CHC adsorbed on Rh(111) precovered with 6.0 N per nm² (1.01 nm² cell) was studied in RPBE//rev-vdW-DF2 (remark: the same calculation in rev-vdW-DF2 missed its lab check on clean surfaces; the layer has a lower arrangement that the search missed), where its E_form using CH4 gas and H2 gas as references equals 4.06 eV and its shift in adsorption energy vs. the clean surface (positive if weaker) equals 0.86 eV.
Within HSE06, O_i near the a-HfO2/a-In2O3 interface (6.9 Å inside a-In2O3 from interface 1, coordinated by 2 O (q = +2) or 4 In (q = -2), EF = EV of a-In2O3, O2 molecule reference) (remark: one site in one model; not checked against measurements) is found to have a formation energy (q = 0) of 0.73 eV.
Within rev-vdW-DF2, SiH2CH3 adsorbed on Co/Si-terminated CoSi(100) precovered with 3.2 Me-amd per nm² (1.56 nm² cell, Me-amd: N,N'-dimethylacetamidinate) (remark: this method missed its lab check on clean surfaces; the layer has a lower arrangement that the search missed) is found to have a formation energy referenced to gas-phase CH4, SiH4 and H2 of -0.08 eV.
Within rev-vdW-DF2, adsorbed CH3O on the iridium (111) surface already bearing 1.9 methylcyclopentadienyl groups per square nanometer (surface cell area 1.61 nm²) (remark: this method missed its lab check on clean surfaces) is found to have a formation energy referenced to gas-phase CH4, H2O and H2 of 1.13 eV.
CH3CH(CH3)NCC on the mixed cobalt/silicon-terminated CoSi2 (110) surface was studied in rev-vdW-DF2 (remark: this method missed its lab check), where its formation energy referenced to gas-phase CH4, NH3 and H2 equals 5.17 eV.
Within r2SCAN+rVV10//rev-vdW-DF2, adsorbed SiBrCH3 on Sc–Si-terminated ScSi(010) (lattice constants ordered c < a < b) (remark: the same calculation in rev-vdW-DF2 missed its lab check; some starts fell apart, so it may be short-lived) is found to have a ΔEf [CH4(g)/SiH4(g)/HBr(g)/H2(g) reference] of -0.06 eV.
an interface-near V_Ge in pseudomorphically strained Ge on Si(001) (3.6 Å past interface 1 into germanium, position bonded to 4 Ge, electron chemical potential at the Ge VBM, atomic chemical potential from Ge) was studied in HISS (remark: one site in one model; not checked against measurements), where its formation energy (q = 0) equals 2.54 eV, its formation energy (q = -1) equals 2.75 eV and its formation energy (q = -2) equals 3.24 eV.
Mo(cyclo[C(CH2)CHCHCHCHCH])(PhMe) adsorbed on Mo(110) precovered with 9.1 O per nm² (surface cell area 1.75 nm²) was studied in rev-vdW-DF2 (remark: this method missed its lab check on clean surfaces), where its reaction energy of formation from solid molybdenum, gaseous CH4 and gaseous H2 equals 12.51 eV.